* Mg2Zn4Se4TeS (Cm, no. 8): HSE enthalpy of mixing ΔH_mix from the Imm2 end members MgZn2Se2Te and MgZn2Se2S 9.043 meV per atom